Within DFT-r2SCAN, Si-doped BP (F-43m, 6.25% of B sites substituted, 2.7×10²¹ cm⁻³) (periodic dopants in the neutral charge state, lattice vectors of the r2SCAN-relaxed undoped host, spin-orbit effects omitted) (remark: not checked against measurements) is found to have a ratio of free-electron concentration to dopant concentration of 1. Within TASK on r2SCAN geometries, molybdenum-doped In₂O₃ (Ia-3) containing 4.8×10²⁰ cm⁻³ of substitutional Mo_In (1.56% of that sublattice) (neutral dopant in a periodic supercell, site coordinated by 6 O, undoped r2SCAN lattice parameters, site symmetry -3, without SOC) (remark: not checked against measurements; another form is close in energy, and other methods may prefer it; one dopant per cell can't show mixed charge states; dopant states pin the Fermi level, so the carrier count is an estimate) is found to have a ratio of free-electron concentration to dopant concentration of 0.09.